| Crystal | Symmetry | Case | Method | Theoretical band gap [eV] |
|---|---|---|---|---|
| In1 Se2 Sn1 Zn3 | #166 | - | r2SCAN meta-GGA | 0.0 |
| At3 Cs2 K1 | #164 | - | DFT (PBEsol) | 3.0 |
| Au1 Bi1 O6 Sr2 | #12 | +0.8% biaxial strain parallel to (010) | HSE06 hybrid DFT | 2.9 |
| Ge2NiH6 | P-3m1 | - | HSEsol | 0.0 |
| Ba1 Na2 P2 | #139 | - | r2SCAN meta-GGA | 0.5 |
| NbGa | Cmmm | - | HSE06 hybrid DFT | 0.0 |
| Bi1 Se2 Tl1 | #160 | - | evGW0@r²SCAN | 0.9 |
| CaAuZn2Sn | I4mm | on the lattice of CaAuZn2Ge | HSE12s | 0.0 |
| Cu2 Ga1 In1 S4 | #82 | under +3.6% shear between [001] and [110] | DFT-LDA | 0.3 |
| Cs2 Se1 | #225 | keeping the Cs2S lattice | revM11 | 5.9 |
| Br1 H2 La1 | #166 | - | HISS | 3.6 |
| Na2LiAg3C6 | R32 | +2.25% uniaxial strain along [11-20] | DD-RSH-CAM | 4.4 |